In experiments on Al2O3 (phase not stated), the mean surface energy is 0.905 J/m² (polycrystal). We ran MACE-MPA-0 (machine-learned potential) on the (11-20) surface of Al2O3 [R-3] (4.8 Å film) and found that its surface energy γ is 1.3 J/m^2.
When Zn2SnGeN4 [Pc] is calculated with r²SCAN+SOC, the calculated largest eigenvalue gap in the neighborhood of the Fermi level is 1.291 eV and the calculated electronic gap between occupied and empty levels is 1.291 eV.